Within SevenNet-l3i5+D3(BJ) (machine-learned potential), ordered In₀.₅Ga₀.₅S [P6₃mc] is found to have an elastic stiffness c44 of 6.62 GPa. W [Im-3m] was studied in GGA-PBEsol, where its elastic stiffness c44 equals 149.1 GPa. Experimentally, it has a C44 of 160.72 GPa (bcc, single crystal, 300 K, adiabatic). Within MACE-MPA-0 (machine-learned potential), BiVO3 [R3m] is found to have an elastic stiffness c44 of 24.37 GPa. NbV4MoC6 [P-6m2] was studied in PET-OMat-S (machine-learned potential), where its elastic stiffness c44 equals 109.0 GPa. PbCdIn₃Ca₃ [R-3m] was studied in MACE-MPA-0 (machine-learned potential), where its elastic stiffness c44 equals 17.12 GPa, its Poisson's ratio (Hill) equals 0.323, its polycrystalline longitudinal sound velocity equals 2.799 km s⁻¹, its transverse sound velocity vt of the polycrystalline aggregate equals 1.431 km s⁻¹ and its ΘD (elastic) equals 155.1 K. InAlS3 [P63/mmc] was studied in PET-OMAD-S (machine-learned potential), where its elastic stiffness c44 equals 43.11 GPa, its Poisson's ratio (Hill) equals 0.337, its polycrystalline longitudinal sound velocity equals 5.632 km s⁻¹, its transverse sound velocity vt of the polycrystalline aggregate equals 2.796 km s⁻¹ and its ΘD (elastic) equals 341.7 K. Within Stillinger-Weber (force field), ordered CdSe₀.₂₅Te₀.₇₅ [P-4m2] is found to have an elastic stiffness c44 of 25.79 GPa, a Poisson's ratio (Hill) of 0.290, a polycrystalline longitudinal sound velocity of 3.565 km s⁻¹, a transverse sound velocity vt of the polycrystalline aggregate of 1.937 km s⁻¹ and a ΘD (elastic) of 202.0 K. Within SevenNet-l3i5 (machine-learned potential), PdPtGe [P-62m] is found to have an elastic stiffness c44 of 21.37 GPa.